Calculated properties

Task: estimate the HSE06 at r2SCAN's lattice result for the Si_Hf–C_O complex in o-HfO2 [Pca2_1] (charge -2, at a 4-fold site of O, C1 symmetry, local vibrational mode: the 2nd highest of 2) (remark: its lab check passed, but had no case like this; may lie within the host's longitudinal optical band).
Answer: harmonic wavenumber ν̃ 815 cm-1

Q: What does HSE give for the point defect Bi_S in CdI2-type HfS2?
A: The nearest-neighbour Bi–S distance, charge state +5 is 2.57 angstrom, the off-centre displacement of the Bi atom at charge +5 is 2.41 angstrom, the nearest-neighbour Bi–S distance, charge state +4 is 2.66 angstrom, the off-centre displacement of the Bi atom at charge +4 is 2.13 angstrom, the nearest-neighbour Bi–S distance, charge state +3 is 2.71 angstrom and the off-centre displacement of the Bi atom at charge +3 is 1.84 angstrom.

Q: What does r²SCAN give for an O atom (bonded to 2 Ga and 1 Zn; 3.99 Å from the defect) at interstitial H (charge -1; as a hydroxyl; nearest metals Ga at 2.4 Å, Zn at 2.6 Å, Zn at 2.7 Å, Zn at 3.1 Å and Ga at 3.2 Å) in Ga-Zn-O in the amorphous phase (Ga:Zn at. ratio 2:1) (remark: not checked against measurements; a learned potential made the glass; metals trap two of the electrons; without the cell's charged background, about 0.2 eV higher per unit of positive charge; with the core hole its sign may differ)?
A: The initial-state ΔBE(O 1s) vs. the O mean in the defect-free film is -0.23 eV and the initial-state O 1s core-level binding energy shift relative to the same atom in the defect-free structure is 0.01 eV.

Task: estimate the HSE06-D3(BJ)//r2SCAN+rVV10 result for the reaction GaCl3(g) → GaCl2* + Cl* (dissociative adsorption; GaCl2 goes to the In adatom and Cl to the N rest atom) at an adatom and the nearest rest atom (bare In and bare N) on InN (000-1) surface, 2×2, In adatoms, otherwise adsorbate-free (1.30 nm² cell) (remark: not checked against measurements).
Answer: precursor-state adsorption energy before reaction (negative = bound) -4.70 eV and energy of the product relative to the separated reactants -1.42 eV

Task: estimate the harmonic transition-state theory on r2SCAN+rVV10//rev-vdW-DF2 result for the elementary step CH3OH* → CH2OH* + H* on the Al/Cu-terminated θ-CuAl2(101) surface (remark: the same calculation in rev-vdW-DF2 missed its lab check on barriers).
Answer: log10 of the forward rate constant in s⁻¹ at 200 °C -3.6, log10 of the forward rate constant in s⁻¹ at 300 °C -0.8, log10 of the forward rate constant in s⁻¹ at 400 °C 1.1, 300 °C reverse rate constant per site at unit coverages, log10(k/s⁻¹) 0.3 and log10 of the reactive sticking probability at 300 °C -10.0

Q: What does r²SCAN give for the H_i–Li_Ga complex in monoclinic Ga2O3 (charge 0, at a 4-fold site of Ga, C1 symmetry, atom: the defect's H, with 1 O as neighbours)?
A: The d(H···O) to the closest acceptor that O–H points towards is 2.25 angstrom, the oxygen–oxygen distance from the donor to the closest acceptor that its O–H bond points towards is 3.04 angstrom and the angle at H between the donor O and the nearest acceptor (O) that the O-H group faces is 139 deg.

Task: estimate the r2SCAN+rVV10 result for a loss peak (mostly the O-H stretch of OH bonded to La) in the infrared difference spectrum (after less before, reacting groups only, field normal to the surface, 20 cm-1 line width) of the step La-O-H* + HfCl4 → La-O-HfCl3* + HCl (earlier: LaCp3 binds at O-H and loses Cp as CpH, then H2O replaces the grafted group's Cp with OH, releasing CpH (twice)) on OH-terminated α-cristobalite SiO2(101) with 4.9 single Si-OH groups per nm² (1.6 nm² cell) (remark: such values missed their lab check in r2SCAN+rVV10; other bonds also changed, which the equation doesn't show; the product may have lower forms).
Answer: band position (harmonic approximation) 3867 cm-1

Q: What does LAK with a full core hole on r2SCAN geometries give for an O atom (neighbours In at 2.09 Å (which has 6 O), In at 2.12 Å (6 O), In at 2.16 Å (6 O)) in In-Ga-O in the amorphous phase (In:Ga at. ratio 2:1) (defect-free, quenched sample 3, 1 eV broadening, energy scale calibrated to ZnO's measured peak) (remark: not checked against measurements; a learned potential made the glass)?
A: The oxygen K-edge photoabsorption cross section at peak 1 of 2 is 1.15 Mb and the O K-edge absorption cross section at the 2nd of 2 peaks is 0.67 Mb.

Task: estimate the G0W0@ωB97X-D3(BJ)//ωB97X-D3(BJ) result for gaseous GaMe2(NC4H8) (name: dimethyl(pyrrolidino)gallium) (remark: not checked against measurements).
Answer: BE of occupied level 8 (levels counted from the highest, degeneracies grouped) 13.8 eV, BE of occupied level 9 (levels counted from the highest, degeneracies grouped) 14.0 eV, BE of occupied level 10 (levels counted from the highest, degeneracies grouped) 14.7 eV, BE of occupied level 11 (levels counted from the highest, degeneracies grouped) 16.0 eV, BE of occupied level 12 (levels counted from the highest, degeneracies grouped) 16.6 eV and BE of occupied level 13 (levels counted from the highest, degeneracies grouped) 18.9 eV

Task: estimate the result of a mean-field microkinetic model on rev-vdW-DF2 (worse than guessing on published processes) for thermal ALD of MoSi2 on Si-terminated hexagonal MoSi2(10-11) from MoH2Cp2, then Si2Cl6, then H2 (doses: 10 Pa for 2 s then 100 Pa for 10 s then 100 Pa for 10 s, with 5 s purges) (remark: this model missed its lab check; growth from the precursor alone may be false; the model has no sink for the precursor's carbon, so any that stays limits growth; no growth of MoSi2; that may be false, as this functional puts deposition too far uphill).
Answer: net growth per cycle of molybdenum at a deposition temperature of 100 °C 0.00 atoms/nm² and net growth per cycle of silicon at a deposition temperature of 100 °C 0.00 atoms/nm²

Task: estimate the G0W0@ωB97X-D3(BJ)//ωB97X-D3(BJ) result for gaseous i-C3F7OCH3 (name: heptafluoroisopropyl methyl ether).
Answer: BE of occupied level 7 (levels counted from the highest, degeneracies grouped) 16.0 eV, BE of occupied level 8 (levels counted from the highest, degeneracies grouped) 16.5 eV, BE of occupied level 9 (levels counted from the highest, degeneracies grouped) 16.8 eV, BE of occupied level 10 (levels counted from the highest, degeneracies grouped) 17.3 eV, BE of occupied level 11 (levels counted from the highest, degeneracies grouped) 17.3 eV and BE of occupied level 12 (levels counted from the highest, degeneracies grouped) 17.7 eV

Task: estimate the r2SCAN+rVV10//rev-vdW-DF2 result for Mo((CH3)3CN)2(N(CH3)2)2 adsorbed on Mo(110) precovered with 9.1 CO per nm² (1.75 nm² cell) (remark: the same calculation in rev-vdW-DF2 missed its lab check on clean surfaces).
Answer: E_ads (negative if bound) -1.45 eV

Task: estimate the rev-vdW-DF2 result for the reaction SiH3Cl* → SiH2Cl* + H* on Si/Ti-terminated Ti5Si3(0001) (remark: this method missed its lab check; the program warned about an electronic state; the saddle has no imaginary mode on a rigid slab; the barrier may be too low, as DFT didn't follow the whole path; it probably has a faster way to split).
Answer: forward activation barrier from the adsorbed reactant 0.33 eV

Q: What does rev-vdW-DF2//r2SCAN+rVV10 give for the reaction Li* + DME(g) → Li(DME)* (DME = 1,2-dimethoxyethane) at a top Li atom (originally bonded to 5 F) on (100) surface of LiF (1.18 nm² cell) (remark: not checked against measurements)?
A: The reaction energy of the ligand's uptake is -0.53 eV.

Q: What does GGA-PBEsol give for 2-atom Sn cluster on the Ir(111) surface (lowest form found, unreacted with the surface) (remark: the same calculation in r2SCAN+rVV10 missed its lab check; the program warned about an electronic state)?
A: The per-atom atomisation energy of the adsorbed cluster into gas-phase atoms, leaving the clean slab is 5.02 eV.

Q: What does r2SCAN+rVV10//rev-vdW-DF2 give for cyclo[CH(SiI)CHCHCHCH] adsorbed on Co/Si-terminated CoSi2(110) (remark: the same calculation in rev-vdW-DF2 missed its lab check)?
A: The energy of formation from HI(g), SiH4(g), CH4(g) and H2(g) is 3.90 eV.